The band of the C-C stretch of CH bonded to two C and Ru (the 3rd highest in wavenumber of 5 such; one mode per cell) at the reacting site after the step RuCp2 → Ru(C5H5)* + C5H5* on Ru(0001) with no preadsorbed species (A_cell = 1.0 nm²) was studied in rev-vdW-DF2 (remark: not checked against measurements; the product may have lower forms), where its infrared band strength per cell for out-of-plane polarisation equals 3.5 km/mol. An interstitial palladium atom (Pdᵢ) in cubic La₂O₃ (Ia3̄) (optimal growth conditions for doping, Pd at 0 eV on a chemical-potential scale where the pure element is 0) was studied in r2SCAN with HSE06 band edges (remark: a lower state may be missing; the guest may have taken a host atom's site; not checked against measurements), where its defect formation energy at the valence band maximum (q = -2) equals 10.45 eV. substitutional indium (In_Hf) near the interface in an amorphous HfO₂-on-In₃GaZn₂O₈ stack, both layers amorphous (at a depth of 2.1 Å in amorphous HfO₂ from interface 2, 7-fold coordinated by O) was studied in r2SCAN meta-GGA (remark: one site in one model; the glass itself may hold the carrier; involves a charge at which the stack's own anions bond to each other; the same calculation in HSE06 missed its lab check), where its +1/-1 trap level above the valence band edge of amorphous In₃GaZn₂O₈ equals 0.30 eV. Within HSE06 hybrid DFT, (V_N + H) near the interface of polar-oriented GaN with overlying Si₃N₄ (d = 1.4 Å into GaN, interface 1: Ga-polar GaN(0001)/Si₃N₄) (remark: one site in one model; the glass itself may hold the carrier; the passivant doesn't stay bonded at the defect; its depth differs with its charge; this method missed its lab check) is found to have a +4/+2 trap level above the GaN valence band edge of 0.11 eV. An ordered monolayer of the carboxylic acid C11H5F17O2 (R-COOH → RCOO* + H*, R = 1H,1H,2H,2H-perfluorodecyl, H* on a surface anion) on β-Ga₂O₃, clean (010) surface (Γ = 1.46 molecules nm⁻², 1/cell) was studied in BEEF-vdW on rev-vdW-DF2 geometries (remark: this kind of calculation missed its lab check; such changes were mostly too negative), where its work function shift ΔΦ on coating (vacuum-level step, excluding band bending) equals -0.66 eV. Within r2SCAN+rVV10, the reaction O-SiH2(NHtBu)* + HCOOH → O-SiH2(O2CH)* + tBuNH2 (co-reactant's ligand exchange; following O-H* + SiH2(NHtBu)2 → O-SiH2(NHtBu)* + tBuNH2; the grafted Si is bonded to one O of the surface) on α-cristobalite SiO2(101) with 4.9 single silanols per nm² (1.63 nm² cell) is found to have a ΔE_ZPE for reactant adsorption before reaction of 0.04 eV and a ZPE correction to the reaction energy from separated reactants to separated products of 0.03 eV. Within HISS, the vacancy–lanthanum complex (Va_O–La_Zr) in HfZrO₄ (Pc) (O site, 1 Hf + 2 Zr neighbours at a mean 2.11 Å, net moment 0 μB at charge -1 and 1 μB at charge -2) (remark: one charge is never the lowest (negative U)) is found to have a mass-weighted structural difference ΔQ = (Σ mi ΔR_i²)^½ between charge states -1 and -2 of 2.29 amu^½ Å and a largest atom displacement on changing charge state, -1/-2 of 0.13 Å. the oxidation of the Ge–Si bond in GeH(SiH₃)(OH)-SiH₃ (a cluster model of SiGe) by aqueous H₂O₂ in the presence of F⁻ (3 additional explicit water molecules, 1 M preassociated etchant, stepwise oxidation) was studied in ωB97M-V/C-PCM//B3LYP-D4 (remark: this method missed its lab check; ωB97M-V's barriers for Ge and SiGe are far above those from measured etch rates), where its Gibbs free energy barrier at 25 °C (largest rise from the reactants or any preceding minimum) equals 89.3 kJ/mol and its lg(k/s⁻¹) per bond from Eyring theory at 25 °C and c(preassociated etchant) = 1 mol/L equals -2.9.